Computed values

## dissociation step *SiH₃N(CH₃)₂ → *N(CH₃)₂ + *SiH₃ on the (100) facet of CoSi terminated by both Co and Si
optB88-vdW//rev-vdW-DF2 results
remark: not checked against measurements
reaction energy (each species adsorbed separately): 0.06 eV

## gaseous CMe2, name: dimethylcarbon
r2SCAN-D4//ωB97X-D3(BJ) results
remark: this method's mean absolute error is over its lab check's limit; a ground state's spin is unsure
adiabatic electron affinity: 0.54 eV

## non-crystalline In₂O₃, O atom (bonded to 4 In; 3.26 Å from the defect) (the lower in shift of 2 such) at an O vacancy (charge +2; the missing O was bonded to 4 In; nearest metals In at 2.2 Å, In at 2.5 Å, In at 2.9 Å, In at 3.0 Å and In at 3.6 Å)
DFT (r2SCAN) results
remark: not checked against measurements; a learned potential made the glass; without the cell's charged background, about 0.2 eV higher per unit of positive charge; with the core hole its sign may differ
initial-state O 1s binding-energy shift (relative to its element's mean in the defect-free film): 0.18 eV
initial-state O 1s binding-energy shift (relative to the same atom without the defect): -0.01 eV

## Ga(C₄H₁₀O)Cl₃ in the solid state (where C₄H₁₀O has the SMILES string CCOCC), hypothetical molecular crystal isostructural with its aluminum counterpart, space group P21/c, 4 formula units per primitive cell
PBE0-D4//rev-vdW-DF2 results
remark: the same calculation in rev-vdW-DF2 missed its lab check on differences between like compounds
static sublimation energy (no vibrations): 89.5 kJ/mol
sublimation enthalpy at 298 K: 85.2 kJ/mol
D4 dispersion part of the static sublimation energy: 74.4 kJ/mol

## S at the Σ9 (114)[1-10] symmetric tilt grain boundary in fcc Rh, one solute atom per 1.23 nm²
RPBE results
remark: the same calculation in r2SCAN missed its lab check
segregation energy from a substitutional site in bulk Rh (negative if bound) (most stable site): -0.87 eV

## deprotonation of [Si(C₃H₃O₄)(OH)₃(H₂O)] in water to give [Si(C₃H₂O₄)(OH)₃]⁻, H₂O and H⁺, ligand, in any protonation state: malonate
PBE0-D3(BJ)/SMD//B3LYP-D4 with 12 explicit outer waters results
remark: the same calculation in ωB97M-V/SMD missed its lab check; the method's mean absolute error on like measurements is 2.2 log units
pKa at 25 °C: -1.2

## α-cristobalite SiO₂(101) slab with a single-silanol surface coverage of 4.9 per nm², ordered monolayer of the silanetriol C12H12O3Si (O-H* + R-Si(OH)3 → O-Si(OH)2R* + H2O, R = biphenyl-4-yl), surface density 4.9 molecules per nm², 2 in each cell
BEEF-vdW on rev-vdW-DF2 geometries results
remark: not checked against measurements; the silanes aren't cross-linked; includes a rearrangement of the surface
reaction energy per molecule (from the uncoated surface and the gas, negative if favourable): -0.51 eV

## tantalum disilicide (P6₂22, hexagonal), B replacing Si at a stacking fault with (0001) fault plane, R = 1/6[21̄1̄0]
DFT (r2SCAN) results
remark: not checked against measurements
segregation energy (on the site nearest the fault plane, negative if bound): 0.118 eV
segregation energy (on the lowest site near the fault, negative if bound): -0.013 eV
change in the fault energy per 1% of sites (estimated for a dilute random solution): 4.6 mJ/m²

## Li + Ba system (two neutral atoms in free space), lowest-energy electronic solution found, classical scattering integral over the repulsive part of the pair potential, energy as ECM
scalar-relativistic PBE0 results
remark: not checked against measurements
momentum-transfer cross section (at 100 eV): 2.53 Å²
momentum-transfer cross section (at 300 eV): 1.28 Å²
momentum-transfer cross section (at 1000 eV): 0.531 Å²
momentum-transfer cross section (at 3000 eV): 0.209 Å²

## bare W(110), ethanethiol adsorbed, 1.13 nm² cell
transition-state theory on r2SCAN+rVV10 results
Arrhenius activation energy of molecular desorption (250 °C): 1.92 eV
log10 of the prefactor of molecular desorption in s⁻¹ (250 °C): 17.5
log10 of the rate constant of molecular desorption in s⁻¹ (150 °C): -5.5
log10 of the rate constant of molecular desorption in s⁻¹ (250 °C): -1.1
log10 of the rate constant of molecular desorption in s⁻¹ (350 °C): 1.9
log10 of the rate constant of molecular desorption in s⁻¹ (450 °C): 4.0

## freestanding (112̄0)-oriented film of wurtzite ZnO (P63mc, 10 cation layers thick), 29 Å² surface cell, each side modified by 1 × (−3 O, +2 N)
r2SCAN+rVV10 results
remark: not checked against measurements
polar displacement in the film's middle as a share of the bulk's (along the bulk's direction): 101 %
polar displacement of the cations relative to the anions in the film's middle (in-plane magnitude): 0.628 Å
polar displacement of the cations relative to the anions in the film's middle (out-of-plane magnitude): 0.000 Å

## SiClI₃ → SiI₃ + Cl (gas phase)
CCSD(T)//ωB97X-D3(BJ) results
remark: not checked against measurements
bond dissociation energy at 0 K: 4.26 eV